Q: What does optB86b-vdW give for an indium-on-mercury substitution in MnHgTe<sub>2</sub> (space group R-3m, no. 166) (on 1 of 7 sublattice sites) (remark: doubtful: it includes the strain energy of another functional's geometry)?
A: The energy of substitution is -0.2 eV.

Q: What does SevenNet-0 (machine-learned potential) give for a bismuth-on-sulfur substitution in 1T-NbS<sub>2</sub> (on 1 of 18 sublattice sites) (remark: doubtful: it includes the strain energy of another functional's geometry)?
A: The energy of substitution is 0.8 eV.

Q: What does r²SCAN give for a niobium-on-tungsten substitution in W<sub>2</sub>ReO<sub>9</sub> (space group Cmmm, no. 65) (on 1 of 4 sublattice sites)?
A: The energy of substitution is -1.7 eV.

Q: What does PET-MAD-S 1.6 (machine-learned potential) give for a sulfur-on-phosphorus substitution in CaRhP (space group P2<sub>1</sub>3, no. 198) (on 1 of 8 sublattice sites)?
A: The energy of substitution is -0.2 eV.

Task: estimate the HSE06 result for a hafnium-on-yttrium substitution in CrB-type YSi (space group Cmcm, no. 63) (on 1 of 16 sublattice sites).
Answer: energy of substitution 0.6 eV

Task: estimate the HSE06 result for a nitrogen-on-oxygen substitution (3-fold site) in La<sub>2</sub>PbSnO<sub>6</sub> (space group R3, no. 146) (on 1 of 24 sublattice sites).
Answer: energy of substitution 5.0 eV

Task: estimate the HSE06 result for Bi substituting for Al in Al6Ge5 (space group R-3c) (1 in 24).
Answer: energy of substitution 1.8 eV

Q: What does r2SCAN+D4 give for a zinc-on-aluminum substitution (site 2 of 3) in ordered In<sub>0.4</sub>Al<sub>0.6</sub>P (space group Cm, no. 8) (on 1 of 9 sublattice sites) (remark: doubtful: it includes the strain energy of another functional's geometry)?
A: The energy of substitution is 1.6 eV.

Q: What does BEEF-vdW give for a tin-on-indium substitution in SrMg<sub>5</sub>In<sub>2</sub> (space group Immm, no. 71) (on 1 of 6 sublattice sites)?
A: The energy of substitution is -0.4 eV.

Q: What does r²SCAN give for a ruthenium-on-iron substitution in TiFePt<sub>2</sub> (space group P4/mmm, no. 123) (on 1 of 8 sublattice sites) (remark: doubtful)?
A: The energy of substitution is -0.2 eV.

Task: estimate the BEEF-vdW result for Pb substituting for Ga in Au3Ag3Ga (space group P63/m) (1 in 4).
Answer: energy of substitution 0.5 eV

Task: estimate the PET-OMat-S (machine-learned potential) result for a cadmium-on-magnesium substitution in MgPtAgGa (space group F-43m, no. 216) (on 1 of 8 sublattice sites).
Answer: energy of substitution 1.0 eV